Simulation summary

second transition state (TS2) in the mechanism by which HF cleaves the Sn–O bond of Sn(OH)₃-OSn(OH)₃ (a cluster representing SnO₂) in water, 2 further explicit waters, etchant at 1 mol/L, a path on which the metal first binds the new group; at this point: Sn-O breaks; B3LYP-D4/C-PCM; d(Sn–O) for the bond to the leaving group: 3.335 Å; magnitude of the imaginary wavenumber: 55 cm⁻¹
ZB Al₀.₆₇Sc₀.₃₃N containing titanium dopants on 6.25% of cation sites and compensating cation vacancies at a site fraction of 2.08%, fully relaxed, single Al₂₈Sc₁₆Ti₃N₄₈ SQS; r2SCAN+rVV10 (remark: not checked against measurements); a: 4.553 Å
CdS (P63mc), I2 stacking fault on (0001); HSE06 on r2SCAN geometries; electron potential-energy step across the fault, towards the cation face: -0.082 eV
TiSi2 (Fddd), free-standing 0.95 nm diameter [010] nanowire, with a the shortest axis and c the longest, 42 atoms per repeat, as Ti14Si28; DFT-r2SCAN (remark: not checked against measurements; partly reconstructed from the ideal cut); energy per atom relative to the bulk crystal at 0 K: 0.705 eV atom⁻¹; energy relative to bulk, normalised to the nominal surface area (T = 0 K): 1.93 J/m2
adsorbate-free Rh(111), surface Rh atom (bonded to 9 Rh, and to 2 C of the adsorbate; 0.2 Å above the adsorbate-free surface's top heavy atom) beside intact adsorbed hexafluoroacetylacetone (enol), adsorbed at a surface density of 1.01 × 10¹⁴ per cm²; r2SCAN+rVV10; d_min(Rh–Rh): 2.64 Å; length of the longest rhodium–rhodium bond: 2.85 Å; shortest Rh–C bond length to the adsorbate: 2.08 Å; Rh-C bond length to adsorbate (max): 2.17 Å
aqueous cleavage of the Hf-O bond of Hf(OH)3-OZr(OH)3 (a cluster model of doped or mixed HfO2) by F⁻, 1 M etchant, 3 more waters treated explicitly, bond from the metal to the incoming group forms first; ωB97M-V/SMD//B3LYP-D4 (remark: this method missed its lab check; includes the metal's uptake of water; the metal may hold too few waters; forms with a further bridge, which can be much lower, were left out); electronic energy of the reactant complex relative to the isolated reactants: -125.4 kJ/mol; E_el(TS1, Hf-F formation) − E_el(separated reactants): -105.8 kJ/mol; ΔE_el(INT1, bond intact, new non-aqua ligand on the metal) vs. separated reactants: -187.3 kJ/mol; relative electronic energy of TS2 (2 H transfers, separated reactants as zero): -129.1 kJ/mol; IM2 electronic energy vs. isolated reactants (non-water ligand added to metal, target bond unbroken): -183.5 kJ/mol; electronic energy of TS3 (Hf-O bond cleavage) relative to the separated reactants: -127.8 kJ/mol
amorphous In-Ga-Zn oxide (In:Ga:Zn = 3:1:2), O atom (bonded to 3 In; 3.34 Å from the defect) at an O vacancy holding two H (charge +2; as one H on metal and a hydroxyl; the missing O was bonded to 2 In, 1 Ga and 1 Zn; nearest metals In at 2.0 Å, In at 2.2 Å, Ga at 2.2 Å, Zn at 2.9 Å and Ga at 3.4 Å); LAK on r2SCAN geometries (remark: such values missed their lab check; a learned potential made the glass); C_Q(¹⁷O): 5.10 MHz
a-Si₃N₄ with 4.3 NH₂/nm² and 4.3 NH/nm², reaction [C4H7O2]* + Ru(tmm)(CO)3 → [C4H7O2]Ru(tmm)(CO)2* + CO (Ru(tmm)(CO)3 = tricarbonyl(trimethylenemethane)ruthenium) at a full inhibitor layer of butanoic acid (bound by nPrCOOH + NH2* → C4H7O2* + NH3; 4.3 per nm²), 1.16 nm² surface unit cell; ωB97M-V//r2SCAN+rVV10 (remark: not checked against measurements; its edge-sharing tetrahedra may be unusually reactive; one patch of a glass that a learned potential made; the slab has a lower form); transition-state energy relative to the separated reactants: 1.44 eV; energy barrier with respect to the adsorbed state: 2.05 eV; adsorbed-product state energy with respect to the isolated reactants: 1.31 eV; reaction energy from the separated reactants to the separated products: 1.15 eV
indiffusion of atomic oxygen at the nickel/silicon-terminated NiSi(111) surface, axes b < a < c, the most weakly bound atom of an adsorbed layer of 5.2 O atoms/nm² (4 per cell), with the others left on the surface, from its most stable site on the surface to that up to 2.15 Å deep; r2SCAN+rVV10 on rescaled rev-vdW-DF2 geometries (remark: not checked against measurements; the layer reconstructs the surface, and other reconstructions may be lower; the saddle leads to a state with a displaced host atom); zero-point-exclusive overall barrier height: 2.60 eV
cyclo[C(CH₃)N(CH₃)SiHN(CH₃)]* → cyclo[C(CH₃)N(CH₃)SiN(CH₃)]* + H* on Ir(111); harmonic transition-state theory on RPBE//rev-vdW-DF2; log10 of the rate constant of the forward reaction in s⁻¹ at 200 °C: 1.5; log10 of the rate constant of the forward reaction in s⁻¹ at 300 °C: 3.6; log10 of the rate constant of the forward reaction in s⁻¹ at 400 °C: 5.1; log10 of the reverse rate coefficient in s⁻¹ per surface site at 300 °C, for unit coverages of the reacting species: 5.5
amorphous SiO₂ with 4.1 OH/nm², band of the bend of OH bonded to Si (mixed with the Si-O stretch of OH bonded to Si; motion of the slab's own bonds; the higher in wavenumber of 2 such; one mode per cell) at the reacting site before the step O-H* + Si(nPr)Cl3 → O-Si(nPr)Cl2* + HCl, 1.5 nm² supercell; r2SCAN+rVV10 (remark: not checked against measurements; one small patch, and a learned potential made the glass; less sure, as it couples to atoms that were held); IR intensity per cell with the field normal to the surface: 79 km/mol
amorphous InGaZnO₄ with an OH coverage of 6.9 nm⁻², etch step *In + *OH + HF(g) → *In-F + H2O(g) (HF turning OH into H2O, with its F going to In), surface unit cell of 1.16 nm²; r2SCAN+rVV10 (remark: one patch of a glass that a learned potential made; the surface is metastable, as it has a lower form); equilibrium length of the newly formed In-F bond in the optimized product structure: 2.02 Å